Calculated properties

amorphous InGaZnO4 (cooled at 3 K/ps), O atom (bonded to 2 In and 1 Ga; 2.68 Å from the defect) at interstitial H (charge -1; as a hydroxyl; nearest metals Ga at 2.4 Å, Zn at 2.6 Å, Ga at 2.6 Å, In at 2.7 Å and In at 2.9 Å) by r2SCAN (remark: such values missed their lab check; a learned potential made the glass; metals trap two of the electrons, and in HSE06 such forms are almost never as stable as charge +1; includes a lasting rearrangement of the glass) -> ¹⁷O NMR quadrupolar coupling parameter C_Q 5.29 MHz, electric-field-gradient (EFG) asymmetry η 0.32